compound  symmetry  case  theory  remark  result
trigonal YAgSe2  P-3m1  -  DFT-HSE06  -  theoretical band gap 2.00 eV
monoclinic BaSiSe3  C2/m  (001) surface, 21.3 Å thick  DFT-PBEsol  -  surface energy 0.15 J/m2
Ca3GeN  Pm-3m  neutral Ge-on-N antisite, 35-atom cell, from the pure elements  DFT-r2SCAN  doubtful  defect formation energy 3.95 eV
tetragonal Cs4K4TeSe3  I4mm  -  PET-OMat-S (machine-learned potential)  -  shear modulus (Hill average) 5.67 GPa; Young's modulus (Hill average) 14.85 GPa; highest zone-centre vibration of the computed cell 149.6 cm⁻¹; energy of mixing from CsKSe and CsKTe in the P4/nmm structure 5.614 meV/atom; Poisson's ratio (Hill average) 0.310; longitudinal speed of sound in a polycrystal 2.477 km/s
trigonal Ge9Si2C  P3m1  -  DFT (LDA)  -  density of states within about 0.4 eV of the Fermi level 0.108 states/eV per atom
tetragonal CrCuAl  P4/nmm  Zn(Al), substitution level 1/8  BEEF-vdW  -  density of states within about 0.4 eV of the Fermi level 0.485 states/eV per atom
hexagonal Ti5In  P-62m  (10-10) surface, 8.7 Å thick  r2SCAN+SOC  -  density of states within about 0.2 eV of the Fermi level 1.493 states/eV per atom
tetragonal Al3PAs2  I-4m2  (100) surface, 6.0 Å thick  GW (G0W0@PBEsol)  -  theoretical band gap 1.30 eV
monoclinic Ba3Ag4Sn2  C2/m  -  DFT-PBEsol  -  volume 30.6 Å³/atom
monoclinic Cr2Ta2C3  C2/m  (110) surface, 8.6 Å thick  DFT-PBEsol  -  mean distance to the nearest neighbour 1.971 Å; distance between the film's outermost nuclei 7.655 Å; shortest distance between two atoms 1.893 Å
Y6InTe5  C2/m  neutral Te vacancy (site 1 of 3), 36-atom cell  MS-PBEl  -  density of states within about 0.4 eV of the Fermi level 0.432 states/eV per atom
thortveitite-type scandium digermanate  C2/m  P(Ge), substitution level 1/6  DFT-PBEsol  -  substitution energy -0.14 eV
rhombohedral Sc2In2S  R-3m  -  PET-MAD-S 1.6 (machine-learned potential)  -  shear modulus (Hill average) 24.69 GPa; Young's modulus (Hill average) 65.69 GPa; elastic constant C11 105.3 GPa; elastic constant C12 23.77 GPa; elastic constant C13 46.39 GPa; elastic constant C33 158.4 GPa
trigonal Pt2Al3  P-3m1  (11-20) surface, 4.2 Å thick  DFT-r2SCAN  -  work function 4.86 eV
triclinic CdBiSb  P1  Bi(Cd)⁰ (site 2 of 2), 36-atom supercell, referenced to the pure elements  DFT-PBEsol  -  defect formation energy 0.00 eV
HfTiCrSi2  Cmmm  -  DFT-HSE06  -  energy of formation -0.48 eV/atom